## gas-phase reaction SiBr(NMe2)3 → SiBr(NMe2)2 + NMe2
a collision-limit estimate on PBE0-D3(BJ) results
remark: not checked against measurements
common logarithm of an upper bound on the high-pressure-limit rate constant in s⁻¹ at 200 °C: -22.2
common logarithm of an upper bound on the high-pressure-limit rate constant in s⁻¹ at 300 °C: -14.8
common logarithm of an upper bound on the high-pressure-limit rate constant in s⁻¹ at 400 °C: -9.7

## the gas-phase reaction InH(NMe2)2 → InH(NMe2) + NMe2
a collision-limit estimate on ωB97M-V//PBE0-D3(BJ) results
remark: not checked against measurements
common logarithm of an upper bound on the high-pressure-limit rate constant in s⁻¹ at 200 °C: -7.5
common logarithm of an upper bound on the high-pressure-limit rate constant in s⁻¹ at 300 °C: -2.7
common logarithm of an upper bound on the high-pressure-limit rate constant in s⁻¹ at 400 °C: 0.6

## the gas-phase reaction ZnCl(NHMe) → ZnCl + NHMe
a collision-limit estimate on PBE0-D3(BJ) results
remark: not checked against measurements
common logarithm of an upper bound on the high-pressure-limit rate constant in s⁻¹ at 200 °C: -14.0
common logarithm of an upper bound on the high-pressure-limit rate constant in s⁻¹ at 300 °C: -8.5
common logarithm of an upper bound on the high-pressure-limit rate constant in s⁻¹ at 400 °C: -4.6

## gas-phase reaction ReI2 → ReI + I
a collision-limit estimate on CCSD(T)//PBE0-D3(BJ) results
remark: not checked against measurements; a ground state's spin is unsure
common logarithm of an upper bound on the high-pressure-limit rate constant in s⁻¹ at 200 °C: -18.6
common logarithm of an upper bound on the high-pressure-limit rate constant in s⁻¹ at 300 °C: -12.4
common logarithm of an upper bound on the high-pressure-limit rate constant in s⁻¹ at 400 °C: -8.1

## gas-phase reaction SeH(OiPr) → SeH + OiPr
a collision-limit estimate on CCSD(T)//PBE0-D3(BJ) results
remark: not checked against measurements
common logarithm of an upper bound on the high-pressure-limit rate constant in s⁻¹ at 200 °C: -6.8
common logarithm of an upper bound on the high-pressure-limit rate constant in s⁻¹ at 300 °C: -2.6
common logarithm of an upper bound on the high-pressure-limit rate constant in s⁻¹ at 400 °C: 0.4

## the gas-phase reaction GaH2(SH) → GaH2 + SH
a collision-limit estimate on ωB97M-V//PBE0-D3(BJ) results
remark: not checked against measurements
common logarithm of an upper bound on the high-pressure-limit rate constant in s⁻¹ at 200 °C: -23.2
common logarithm of an upper bound on the high-pressure-limit rate constant in s⁻¹ at 300 °C: -16.2
common logarithm of an upper bound on the high-pressure-limit rate constant in s⁻¹ at 400 °C: -11.2

## the gas-phase reaction SeH(NEt2) → SeH + NEt2
a collision-limit estimate on ωB97M-V//PBE0-D3(BJ) results
remark: not checked against measurements
common logarithm of an upper bound on the high-pressure-limit rate constant in s⁻¹ at 200 °C: -3.0
common logarithm of an upper bound on the high-pressure-limit rate constant in s⁻¹ at 300 °C: 0.7
common logarithm of an upper bound on the high-pressure-limit rate constant in s⁻¹ at 400 °C: 3.2

## the gas-phase reaction AsEt2 → AsEt + Et
a collision-limit estimate on ωB97M(2)//PBE0-D3(BJ) results
remark: not checked against measurements
common logarithm of an upper bound on the high-pressure-limit rate constant in s⁻¹ at 200 °C: -7.3
common logarithm of an upper bound on the high-pressure-limit rate constant in s⁻¹ at 300 °C: -2.5
common logarithm of an upper bound on the high-pressure-limit rate constant in s⁻¹ at 400 °C: 0.8

## gas-phase reaction BMe2(NiPr2) → BMe2 + NiPr2
a collision-limit estimate on CCSD(T)//PBE0-D3(BJ) results
remark: not checked against measurements
common logarithm of an upper bound on the high-pressure-limit rate constant in s⁻¹ at 200 °C: -34.2
common logarithm of an upper bound on the high-pressure-limit rate constant in s⁻¹ at 300 °C: -24.6
common logarithm of an upper bound on the high-pressure-limit rate constant in s⁻¹ at 400 °C: -17.8

## gas-phase reaction MoF2Cl3 → MoF2Cl2 + Cl
a collision-limit estimate on PBE0-D3(BJ) results
remark: not checked against measurements
common logarithm of an upper bound on the high-pressure-limit rate constant in s⁻¹ at 200 °C: -7.3
common logarithm of an upper bound on the high-pressure-limit rate constant in s⁻¹ at 300 °C: -3.1
common logarithm of an upper bound on the high-pressure-limit rate constant in s⁻¹ at 400 °C: 0.0

## gas-phase reaction GeF4(NHMe2) → GeF4 + HNMe2
a collision-limit estimate on PBE0-D3(BJ) results
remark: not checked against measurements
common logarithm of an upper bound on the high-pressure-limit rate constant in s⁻¹ at 200 °C: 8.4
common logarithm of an upper bound on the high-pressure-limit rate constant in s⁻¹ at 300 °C: 10.1
common logarithm of an upper bound on the high-pressure-limit rate constant in s⁻¹ at 400 °C: 11.3

## gas-phase reaction HfCl3(NHMe) → HfCl3 + NHMe
a collision-limit estimate on ωB97M-V//PBE0-D3(BJ) results
remark: not checked against measurements
common logarithm of an upper bound on the high-pressure-limit rate constant in s⁻¹ at 200 °C: -27.7
common logarithm of an upper bound on the high-pressure-limit rate constant in s⁻¹ at 300 °C: -19.6
common logarithm of an upper bound on the high-pressure-limit rate constant in s⁻¹ at 400 °C: -14.0

## gas-phase reaction CoH(CO)4 → CoH(CO)3 + CO
a collision-limit estimate on ωB97M(2)//PBE0-D3(BJ) results
remark: not checked against measurements
common logarithm of an upper bound on the high-pressure-limit rate constant in s⁻¹ at 200 °C: -4.1
common logarithm of an upper bound on the high-pressure-limit rate constant in s⁻¹ at 300 °C: -0.2
common logarithm of an upper bound on the high-pressure-limit rate constant in s⁻¹ at 400 °C: 2.6

## gas-phase reaction Mg(hmds)2 → Mg(hmds) + hmds, hmds: bis(trimethylsilyl)amido
a collision-limit estimate on r2SCAN-D4//PBE0-D3(BJ) results
remark: not checked against measurements
common logarithm of an upper bound on the high-pressure-limit rate constant in s⁻¹ at 200 °C: -23.4
common logarithm of an upper bound on the high-pressure-limit rate constant in s⁻¹ at 300 °C: -15.8
common logarithm of an upper bound on the high-pressure-limit rate constant in s⁻¹ at 400 °C: -10.5

## gas-phase reaction Ta(NtBu)(OiPr)3 → Ta(NtBu)(OiPr)2 + OiPr
a collision-limit estimate on r2SCAN-D4//PBE0-D3(BJ) results
remark: not checked against measurements
common logarithm of an upper bound on the high-pressure-limit rate constant in s⁻¹ at 200 °C: -29.8
common logarithm of an upper bound on the high-pressure-limit rate constant in s⁻¹ at 300 °C: -20.7
common logarithm of an upper bound on the high-pressure-limit rate constant in s⁻¹ at 400 °C: -14.4

## gas-phase reaction Ni(thd)2 → Ni(thd) + thd, thd: 2,2,6,6-tetramethyl-3,5-heptanedionato
a collision-limit estimate on ωB97M-V//PBE0-D3(BJ) results
remark: not checked against measurements; spin-contaminated; a ground state's spin is unsure
common logarithm of an upper bound on the high-pressure-limit rate constant in s⁻¹ at 200 °C: -19.6
common logarithm of an upper bound on the high-pressure-limit rate constant in s⁻¹ at 300 °C: -12.1
common logarithm of an upper bound on the high-pressure-limit rate constant in s⁻¹ at 400 °C: -6.9

## gas-phase reaction WO2(OMe)2 → WO2(OMe) + OMe
a collision-limit estimate on ωB97M-V//PBE0-D3(BJ) results
remark: not checked against measurements
common logarithm of an upper bound on the high-pressure-limit rate constant in s⁻¹ at 200 °C: -28.5
common logarithm of an upper bound on the high-pressure-limit rate constant in s⁻¹ at 300 °C: -20.2
common logarithm of an upper bound on the high-pressure-limit rate constant in s⁻¹ at 400 °C: -14.3

## gas-phase reaction ReO3(OtBu) → ReO3 + OtBu
a collision-limit estimate on PBE0-D3(BJ) results
remark: not checked against measurements
common logarithm of an upper bound on the high-pressure-limit rate constant in s⁻¹ at 200 °C: -26.0
common logarithm of an upper bound on the high-pressure-limit rate constant in s⁻¹ at 300 °C: -18.0
common logarithm of an upper bound on the high-pressure-limit rate constant in s⁻¹ at 400 °C: -12.5

## gas-phase reaction Co(CO)2(NO)(SMe2) → Co(CO)(NO)(SMe2) + CO
a collision-limit estimate on PBE0-D3(BJ) results
remark: not checked against measurements; the functionals disagree widely
common logarithm of an upper bound on the high-pressure-limit rate constant in s⁻¹ at 200 °C: 3.5
common logarithm of an upper bound on the high-pressure-limit rate constant in s⁻¹ at 300 °C: 6.1
common logarithm of an upper bound on the high-pressure-limit rate constant in s⁻¹ at 400 °C: 7.8

## the gas-phase reaction Fe(C2Me2)(CO)4 → Fe(CO)4 + butyne, C2Me2: 2-butyne, butyne: 2-butyne
a collision-limit estimate on r2SCAN-D4//PBE0-D3(BJ) results
remark: not checked against measurements; a ground state's spin is unsure
common logarithm of an upper bound on the high-pressure-limit rate constant in s⁻¹ at 200 °C: 6.5
common logarithm of an upper bound on the high-pressure-limit rate constant in s⁻¹ at 300 °C: 8.8
common logarithm of an upper bound on the high-pressure-limit rate constant in s⁻¹ at 400 °C: 10.4

## gas-phase reaction [In(NHtBu)3]2 → 2 In(NHtBu)3
a collision-limit estimate on ωB97M(2)//PBE0-D3(BJ) results
remark: not checked against measurements
common logarithm of an upper bound on the high-pressure-limit rate constant in s⁻¹ at 200 °C: -0.5
common logarithm of an upper bound on the high-pressure-limit rate constant in s⁻¹ at 300 °C: 3.6
common logarithm of an upper bound on the high-pressure-limit rate constant in s⁻¹ at 400 °C: 6.4

## gas-phase reaction MoO2Cl2 → MoOCl2 + O
a collision-limit estimate on r2SCAN-D4//PBE0-D3(BJ) results
remark: not checked against measurements
common logarithm of an upper bound on the high-pressure-limit rate constant in s⁻¹ at 200 °C: -50.6
common logarithm of an upper bound on the high-pressure-limit rate constant in s⁻¹ at 300 °C: -38.7
common logarithm of an upper bound on the high-pressure-limit rate constant in s⁻¹ at 400 °C: -30.2

## gas-phase reaction PEt3 → PEt2 + Et
a collision-limit estimate on ωB97M-V//PBE0-D3(BJ) results
remark: not checked against measurements
common logarithm of an upper bound on the high-pressure-limit rate constant in s⁻¹ at 200 °C: -12.8
common logarithm of an upper bound on the high-pressure-limit rate constant in s⁻¹ at 300 °C: -7.1
common logarithm of an upper bound on the high-pressure-limit rate constant in s⁻¹ at 400 °C: -3.0

## the gas-phase reaction InH3(NCMe) → InH3 + MeCN, NCMe: acetonitrile
a collision-limit estimate on ωB97M-V//PBE0-D3(BJ) results
remark: not checked against measurements
common logarithm of an upper bound on the high-pressure-limit rate constant in s⁻¹ at 200 °C: 10.2
common logarithm of an upper bound on the high-pressure-limit rate constant in s⁻¹ at 300 °C: 11.2
common logarithm of an upper bound on the high-pressure-limit rate constant in s⁻¹ at 400 °C: 11.9

## gas-phase reaction ScCp2(tBu) → ScCp2 + tBu
a collision-limit estimate on ωB97M-V//PBE0-D3(BJ) results
remark: not checked against measurements
common logarithm of an upper bound on the high-pressure-limit rate constant in s⁻¹ at 200 °C: -0.8
common logarithm of an upper bound on the high-pressure-limit rate constant in s⁻¹ at 300 °C: 3.0
common logarithm of an upper bound on the high-pressure-limit rate constant in s⁻¹ at 400 °C: 5.6

## gas-phase reaction SiF4(NH2Me) → SiF4 + MeNH2
a collision-limit estimate on PBE0-D3(BJ) results
remark: not checked against measurements; at the collision or kT/h limit
common logarithm of an upper bound on the high-pressure-limit rate constant in s⁻¹ at 300 °C: 13.1

## gas-phase reaction Ni(CO)3(py) → Ni(CO)3 + pyridine, py: pyridine
a collision-limit estimate on ωB97M-V//PBE0-D3(BJ) results
remark: not checked against measurements; unsure, as CCSD(T) disagrees
common logarithm of an upper bound on the high-pressure-limit rate constant in s⁻¹ at 200 °C: 10.5
common logarithm of an upper bound on the high-pressure-limit rate constant in s⁻¹ at 300 °C: 11.8
common logarithm of an upper bound on the high-pressure-limit rate constant in s⁻¹ at 400 °C: 12.7

## gas-phase reaction InMe2(NSi2H6) → InMe2 + NSi2H6, NSi2H6: disilylamido
a collision-limit estimate on ωB97M(2)//PBE0-D3(BJ) results
remark: not checked against measurements
common logarithm of an upper bound on the high-pressure-limit rate constant in s⁻¹ at 200 °C: -21.0
common logarithm of an upper bound on the high-pressure-limit rate constant in s⁻¹ at 300 °C: -13.8
common logarithm of an upper bound on the high-pressure-limit rate constant in s⁻¹ at 400 °C: -8.8

## gas-phase reaction GeH2(C2H4) → GeH2 + C2H4
a collision-limit estimate on PBE0-D3(BJ) results
remark: not checked against measurements
common logarithm of an upper bound on the high-pressure-limit rate constant in s⁻¹ at 200 °C: 7.0
common logarithm of an upper bound on the high-pressure-limit rate constant in s⁻¹ at 300 °C: 8.7
common logarithm of an upper bound on the high-pressure-limit rate constant in s⁻¹ at 400 °C: 9.9

## gas-phase reaction InMe3(NHMe2) → InMe3 + HNMe2
a collision-limit estimate on ωB97M(2)//PBE0-D3(BJ) results
remark: not checked against measurements
common logarithm of an upper bound on the high-pressure-limit rate constant in s⁻¹ at 200 °C: 9.5
common logarithm of an upper bound on the high-pressure-limit rate constant in s⁻¹ at 300 °C: 11.0
common logarithm of an upper bound on the high-pressure-limit rate constant in s⁻¹ at 400 °C: 12.0

## gas-phase reaction ZnHPh → ZnH + Ph
a collision-limit estimate on r2SCAN-D4//PBE0-D3(BJ) results
remark: not checked against measurements
common logarithm of an upper bound on the high-pressure-limit rate constant in s⁻¹ at 200 °C: -17.3
common logarithm of an upper bound on the high-pressure-limit rate constant in s⁻¹ at 300 °C: -11.2
common logarithm of an upper bound on the high-pressure-limit rate constant in s⁻¹ at 400 °C: -6.9

## gas-phase reaction As(OtBu)3 → As(OtBu)2 + OtBu
a collision-limit estimate on r2SCAN-D4//PBE0-D3(BJ) results
remark: not checked against measurements
common logarithm of an upper bound on the high-pressure-limit rate constant in s⁻¹ at 200 °C: -12.6
common logarithm of an upper bound on the high-pressure-limit rate constant in s⁻¹ at 300 °C: -6.8
common logarithm of an upper bound on the high-pressure-limit rate constant in s⁻¹ at 400 °C: -2.7